optB88-vdW//rev-vdW-DF2 run on CH₂CHNH₂* on Al-terminated NiAl(100) (remark: the same calculation in rev-vdW-DF2 missed its lab check on binding energies) finished: harmonic ΔG_ads at 200 °C, 10 Pa = -1.23 eV, harmonic ΔG_ads at 300 °C, 10 Pa = -0.94 eV, harmonic ΔG_ads at 400 °C, 10 Pa = -0.65 eV